With HSE06+D3(BJ), we obtain for the O interstitial near the amorphous SiO₂/monolayer MoS₂ interface (0.1 Å into the monolayer MoS2 from interface 1, bonded to 1 S at charge 0, bonded to 1 S at charge -2) (remark: one site in one model; one charge is only metastable; includes a wider rearrangement of the stack; not converged with the cell's size; a charge may be bound only by the small cell; this method missed its lab check) a vertical -2 → -1 transition level above the valence band maximum of monolayer MoS₂ of 2.16 eV, a relaxation energy after the vertical transition from charge -2 to -1 of 0.23 eV and an offset ΔQ of the potential energy minima in the configuration coordinate diagram, -1/-2 of 2.9 amu^½ Å.